First-principles data

Formula	Space group	Method	CIE 1976 lightness	Color coordinate a*	b* coordinate in CIELAB colour space	Colour coordinate C* (CIELAB)
ruthenium tetraboride	Pmmn	r²SCAN	72	-3	2	4
LaAu6In	Pmm2	r²SCAN	85	-2	13	13
Cu2AgAu	Cm	r²SCAN	85	3	10	10
Ti$_3$Bi	Pm$\bar{3}$n	r²SCAN	79	1	8	8
Fe2C	Pnnm	r²SCAN	76	0.00	1	1
Mg5Ge3	I4/mcm	r²SCAN	80	3	-6	7
Sr3Pd4Al4	Immm	r²SCAN	77	5	5	7
Sr2Au7Zn	P-4m2	r²SCAN	79	6	12	14
Ba3Pd8Ag	R3m	r²SCAN	75	-4	3	5
La$_3$Mg	Pm$\bar{3}$m	r²SCAN	88	-1	5	6
Ca5Au3	I4/mcm	r²SCAN	88	-2	2	3
ScMg8Pd6	R-3	r²SCAN	84	4	11	12
ScIr6Ga5	Cmmm	r²SCAN	72	3	1	4
CoPtBe$_2$	Fm$\bar{3}$m	r²SCAN	82	-3	4	5
La3RhTe2	I4/mmm	r2SCAN+rVV10	60	2	-6	6
SrZrPd$_6$	P4/mmm	r²SCAN	81	-6	5	8
Sn$_6$PTe$_3$Se$_2$	C2/m	r2SCAN+rVV10	87	0.00	2	2
Ba$_2$NiSbN	P4/mmm	r2SCAN+rVV10	68	7	5	8
LaMg5Ag4	P4/mmm	r²SCAN	89	0.00	-3	3
HfNiAl	P$\bar{6}$2m	r²SCAN	80	-1	2	2
YAl11	I41/amd	r²SCAN	94	0.00	1	1
Co$_4$PdPt$_5$	P4/mmm	r²SCAN	86	0.00	2	2
Hf2FeSi2	P4/mbm	r²SCAN	74	1	3	3
BaNi$_3$Ga$_2$	C2/m	r²SCAN	78	0.00	5	5
LaMn2C2	I4/mmm	r²SCAN	74	3	11	11
Ru$_2$TiGa	P4/mmm	r²SCAN	78	-3	-4	5
Th2CuSi3	P-6m2	r²SCAN	80	3	-1	3
MnCoRhSb	F$\bar{4}$3m	r²SCAN	76	-8	5	9
Y$_2$IrPd$_3$Ge$_4$	P$\bar{4}$m2	r²SCAN	76	4	6	7
Ni$_5$AlAs$_2$	Immm	r²SCAN	79	3	11	12
Ag2ZnIn2	C2/c	r²SCAN	92	1	0.00	1
tetragonal MgCrRu2	P4/mmm	r²SCAN	83	2	-1	2